DFT results

[r²SCAN] monoclinic hafnium(IV) oxide [No. 14], silicon–copper defect pair (Si_Hf–Cu_i), charge +2, C1 symmetry, local vibrational mode: the only one, mainly a stretch of O-Si (remark: its lab check passed, but had no case like this; may lie within the host's longitudinal optical band): isotopic shift Δν in the harmonic approximation (³⁰Si relative to ²⁸Si at the Si atom of the defect) = -7.7 cm-1, harmonic isotopic shift on replacing ¹⁶O with ¹⁸O at a site 1.66 Å from the defect's Si = -29.0 cm-1
[r²SCAN] 4H-carborundum, phosphorus–sulfur defect pair (PSi–SC), 4H polytype, charge +1, Cs symmetry, local vibrational mode: the highest of 3, mostly of atoms other than the defect's P, in a phonon gap (remark: its lab check passed, but had no case like this): harmonic wavenumber shift on replacing ¹²C with ¹³C at a neighboring site 1.80 Å from the defect P atom = -19.2 cm-1
[r²SCAN] wurtzite GaN [P63mc], S on N's site next to Zn on Ga's site, charge 0, Cs symmetry, local vibrational mode: the 2nd highest of 3, in a phonon gap (remark: its lab check passed, but had no case like this): harmonic frequency shift Δω for ³⁴S relative to ³²S at the defect's sulfur site = -9.3 cm-1
[r²SCAN] c-diindium trioxide, silicon–silicon defect pair (SiIn–SiIn), charge +2, C1 symmetry, local vibrational mode: the 8th highest of 8 found about its light atoms, mainly a stretch of O-Si (remark: its lab check passed, but had no case like this; further local modes may be missing): vibrational isotope shift Δν in the harmonic approximation with both Si atoms of the complex changed from ²⁸Si to ³⁰Si = -4.7 cm-1